Calculated properties

At the DFT-r2SCAN level, molybdenum phosphide (MoP₂) (Cmc2₁) (pressurized to 6 GPa) shows an average volume per atom of 14.3 Å³/atom.